Simulation summary

B8 BeTe
functional: WC
electronic density of states near the Fermi level (within about 0.2 eV): 0.161 states/eV per atom
average v_F: 5.744 10⁵ m/s

YMn2Ga2C (space group P4/mmm)
functional: PBEsol
electronic density of states near the Fermi level (within about 0.2 eV): 0.545 states/eV per atom
degree of spin polarisation around E_F: -20.09 %
arithmetic mean of the Voigt and Reuss shear moduli: 111.0 GPa
Young's modulus (Voigt–Reuss–Hill average): 270.7 GPa
elastic modulus C11: 368.1 GPa
elastic modulus C12: 96.93 GPa